DFT results

Calculations on the reaction O-H* + HfI4 → O-HfI3* + HI at a full inhibitor layer of (dimethylamino)trimethylsilane (bound by SiMe3(NMe2) + H* → SiC3H9* + C2H7N; 2.5 per nm²) on amorphous HfO2 with 6.7×10¹⁴ OH/cm² (at a gas pressure of 10 Pa, in a 1.19 nm² simulation cell) with transition-state theory on rev-vdW-DF2//r2SCAN+rVV10 (remark: not checked against measurements; one patch of a glass that a learned potential made; with estimated vibrations) yield a Arrhenius activation energy of the reaction from the adsorbed state (250 °C) of 1.38 eV, a log10 of the reverse rate constant in s⁻¹ (250 °C) of -0.5, a Arrhenius activation energy of desorption of the gaseous product (250 °C) of 0.34 eV, a log10 of the rate constant of desorption of the gaseous product in s⁻¹ (250 °C) of 12.2 and a log10 of the reaction probability per collision (250 °C) of -13.2.